formula; symmetry; lab value; functional; ΔH_f [eV per atom]
ZrMoGe; I4/mmm; -; r2SCAN meta-GGA; -0.61
beta-TeO3; -; formation enthalpy -348 kJ/mol (298 K); HSE06 hybrid DFT; -0.78